{"formula": "Ir2Pd", "sg": "I4/mmm", "case": "-2% uniaxial strain along [001]", "xc": "DFT-PBE", "DOS near EF (about ±0.2 eV) [states/eV per atom]": 1.288, "energy relative to the unstrained structure [meV per atom]": 4.375, "uniaxial stress σ (positive in tension) [GPa]": -5.102}
{"formula": "AgCd2FeTe4", "sg": "Cm", "xc": "DFT (r2SCAN)", "remark": "doubtful: it includes the strain energy of another functional's geometry", "formation enthalpy [eV/atom]": -0.26}